First-principles data

- TiN(111) terminated by a full O overlayer where the next N plane would sit, with one H per three O, reaction O-H* + Hf(NMe2)4 → O-Hf(NMe2)3* + HNMe2 (Hf(NMe2)4 = tetrakis(dimethylamido)hafnium) at a full inhibitor layer of trimethoxy(propyl)silane (bound by Si(nPr)(OMe)3 + H* → SiC5H13O2* + CH4O; 1.8 per nm²), less one molecule per cell,, at a gas pressure of 10 Pa, in a 1.62 nm² simulation cell: transition-state theory on optB88-vdW//r2SCAN+rVV10 (remark: not checked against measurements; an upper limit; with estimated vibrations) log10 of the probability of reaction per gas-surface collision at 250 °C 0.0